Mn₃FePd₃Ni [No. 44], uniaxial strain ε = -3% along [100]
functional: PBE
remark: not the ground state
density of states within about 0.2 eV of the Fermi level: 0.746 states/eV per atom
spin polarisation near the Fermi level: -62.33 %
largest spin moment on one atom: 3.683 μB

ordered Mg₀.₂Zn₀.₈S [No. 160], under biaxial strain of +1.5% in the (0001) plane
functional: PBE+D4
hole mass (harmonic mean over directions): 0.451 m_e

SnSSe, sheet
functional: HSE06
electron affinity: 4.9 eV

SnSi4Ge5 [R3m]
functional: PBEsol
energy of formation: 0.1 eV/atom

YLuTa₂O₈ [No. 5], under biaxial strain of -2.4% in the (001) plane
functional: r2SCAN
hole mass (harmonic mean over directions): 1.813 m_e
energy relative to the unstrained cell: 12.81 meV/atom
mean in-plane stress, positive in tension: -6.964 GPa

SnZrO₃ [No. 99]
functional: r2SCAN
mean electron mass: 0.34 m_e

Ni4TiGeO8 [F-43m]
functional: MACE-MPA-0 (machine-learned potential)
remark: not the ground state
lowest optical phonon at the zone centre (negative if imaginary): 144.0 cm⁻¹

InGa2Sb3 [I-4m2]
functional: PET-OMat-S (machine-learned potential)
elastic constant C44: 30.15 GPa
Poisson's ratio (Hill average): 0.263
Vickers hardness (empirical estimate): 3.399 GPa
longitudinal speed of sound in a polycrystal: 3.623 km/s
transverse speed of sound in a polycrystal: 2.054 km/s
elastic Debye temperature: 213.9 K